Calculated properties

compound  space group  case  measured  method  remark  electron effective mass m* [m0]
As2S3  P-1  (001) in-plane biaxial strain of +1%  -  r2SCAN+D3(BJ)  doubtful  0.82
Ba2KO6I  R-3  +1.6% [11-20] uniaxial strain, lateral dimensions fixed  -  PBEsol  -  0.62
C18H8N4O2  C2/m  at 0.5 GPa  -  r2SCAN  doubtful  1.39
zinc-blende CdS  F-43m  -  CdS (P63mc): electron mass = 0.2 m_e (at Γ)  mTASK  -  0.22
anatase (TiO2)  -  -  electron mass = 1 m_e (anatase, approximate)  HSE06  -  0.61
Mg3Cd3SSe5  P3m1  -  -  WC  -  0.13
C2Br3N  Cmc21  at p = 3 GPa  -  LDA  -  1.20
GaLiSe2  P-4m2  -  -  r2SCAN  -  0.19
Li2O  Pnma  -  -  mBJ  doubtful: the differences between the cells may be largely numerical noise or rounding  0.83
PdSrO3  P63/mmc  -  -  SCAN  -  0.98
C18H10Cl2O2S2  P-1  -  -  rVV10  doubtful  5.05
RbGeCl3  Cmcm  -  -  r2SCAN  -  0.69
ilmenite-type ZnGeO3  -  +4.5% [1-100]/[0001] shear strain  -  LDA  -  0.24
ordered Mg0.4Hg0.6Te  I-4m2  ε_biax = +1.6% in the (001) plane, all other strains zero  -  r2SCAN  -  0.06
C7H6FN3O4S2  P1  -  -  LDA  doubtful  6.90
GeH2Br2  C2/m  -  -  MS0  -  0.44
Mg2SnPb2Se5  I4mm  -  -  N12  -  0.14
C5H5BO4  P21/c  -2.4% biaxial strain in the (001) plane  -  r2SCAN+D3(BJ)  -  4.45
Sb4TeSe3Br4  P3m1  -  -  rVV10  -  0.36
CuAgMgSiSe2Te2  C2  -  -  PBEsol  -  0.10
AgSrTeBr  P4/nmm  using the SrAgTeCl cell parameters  -  PBEsol+D3(BJ)  -  0.33
SiN2  Pa-3  +2.4% [001] uniaxial strain  -  mBEEF  -  0.62
AgYS2  C2/m  -  -  TASK  -  0.82
NbNaS2  P-6m2  (0001) in-plane biaxial strain of -3%  -  HSE06  -  0.45